Simulation summary

trigonal AuCu2La3 (space group P-3m1) by r²SCAN => reflectance at a wavelength of 450 nm 47 %, reflectance at a wavelength of 550 nm 56 %, reflectance at a wavelength of 633 nm 52 %, reflectance at a wavelength of 650 nm 52 %
monoclinic Au2Sb (space group C2/m) by r²SCAN => reflectance at a wavelength of 450 nm 68 %, reflectance at a wavelength of 550 nm 66 %, reflectance at a wavelength of 633 nm 67 %, reflectance at a wavelength of 650 nm 67 %
CaPtAl11 (space group C2/m) by r²SCAN => reflectance at a wavelength of 450 nm 77 %, reflectance at a wavelength of 550 nm 77 %, reflectance at a wavelength of 633 nm 78 %, reflectance at a wavelength of 650 nm 78 %
DyMgPd (space group P-62m) by r²SCAN => reflectance at a wavelength of 450 nm 47 %, reflectance at a wavelength of 550 nm 62 %, reflectance at a wavelength of 633 nm 63 %, reflectance at a wavelength of 650 nm 63 %
CaCuP2 (space group Cmcm) by r²SCAN => reflectance at a wavelength of 450 nm 37 %, reflectance at a wavelength of 550 nm 44 %, reflectance at a wavelength of 633 nm 52 %, reflectance at a wavelength of 650 nm 54 %
monoclinic Ca2C2H (space group C2/c) by r²SCAN => reflectance at a wavelength of 450 nm 11 %, reflectance at a wavelength of 550 nm 14 %, reflectance at a wavelength of 633 nm 12 %, reflectance at a wavelength of 650 nm 12 %
rhombohedral CoFe6Ge (space group R-3m) by r²SCAN => reflectance at a wavelength of 450 nm 48 %, reflectance at a wavelength of 550 nm 56 %, reflectance at a wavelength of 633 nm 56 %, reflectance at a wavelength of 650 nm 57 %
Ti4SnSiC2 (space group P-6m2) by r²SCAN => reflectance at a wavelength of 450 nm 47 %, reflectance at a wavelength of 550 nm 49 %, reflectance at a wavelength of 633 nm 46 %, reflectance at a wavelength of 650 nm 46 %
L12 Ir3Pa by r²SCAN => reflectance at a wavelength of 450 nm 48 %, reflectance at a wavelength of 550 nm 53 %, reflectance at a wavelength of 633 nm 50 %, reflectance at a wavelength of 650 nm 49 %
cubic Ru2TiSc (space group Fm-3m) by r²SCAN => reflectance at a wavelength of 450 nm 52 %, reflectance at a wavelength of 550 nm 52 %, reflectance at a wavelength of 633 nm 55 %, reflectance at a wavelength of 650 nm 55 %
monoclinic Ag5Pd2 (space group C2/m) by r²SCAN => reflectance at a wavelength of 450 nm 50 %, reflectance at a wavelength of 550 nm 57 %, reflectance at a wavelength of 633 nm 61 %, reflectance at a wavelength of 650 nm 61 %
Nb14WGe (space group Cmmm) by r²SCAN => reflectance at a wavelength of 450 nm 54 %, reflectance at a wavelength of 550 nm 59 %, reflectance at a wavelength of 633 nm 62 %, reflectance at a wavelength of 650 nm 62 %